Calculations on LiLa2In3 in P6/mmm with DFT (r2SCAN) yield a density of 6.25 g/cm³, an energy above competing phases of 21 meV/atom, a cohesive energy of 3.37 eV/atom and a states at Fermi level of 0.53 per eV per atom.
Measurements on KVO3 (Pbcm) find a density of 2.848 g/cm³ (orthorhombic, calculated from measured cell, X-ray density). With r²SCAN+rVV10, we obtain for KVO3 in Pbcm a density of 3.02 g/cm³, an energy above competing phases of -21 meV/atom and a cohesive energy of 5.45 eV/atom.
Calculations on Na2Ni2(SO4)3 in C2/c with r²SCAN+U yield a volume of 12 Å³ per atom.
With DFT (r2SCAN), we obtain for PtPdSc4 in Pmc2_1, #26 a shear modulus of 26 GPa and a Young's modulus of 72 GPa.
With DFT (r2SCAN), we obtain for Ta7Zr2Sc2C9 in P-1, #2 a shear modulus of 157 GPa and a Young's modulus of 385 GPa.
Calculations on Fe3Co4Ga in Im-3m (double counting: fixed, bands: r2scan, kelvin: 600) with r²SCAN+DMFT at 600 K with a fixed double counting, paramagnetic yield a paramagnet's gap by DMFT of 0.0 eV, a paramagnet's largest lasting local moment along one axis by DMFT of 2.46 μB and a largest instantaneous local moment along one axis by DMFT of 2.70 μB.
With r²SCAN+rVV10, we obtain for Sb2F5 in P2 a density of 4.78 g/cm³, an energy above competing phases of 40 meV/atom and a cohesive energy of 3.78 eV/atom.
With DFT (r2SCAN), we obtain for LaHf4Mo2 in C2/m a volume of 22 Å³ per atom.
With DFT (r2SCAN), we obtain for the (011) face of AlScO3 in Cmcm, #63 a surface energy of 1.3 J/m².
With DFT (r2SCAN), we obtain for TiFeGe in P-62m a shear modulus of 79 GPa and a Young's modulus of 200 GPa.
With DFT (r2SCAN), we obtain for CdHf2B3 in P-3m1, #164 a net magnetic moment of 0.0 μB per atom.
With DFT (r2SCAN), we obtain for In2Ge3N4 in P21/m a volume of 16 Å³ per atom.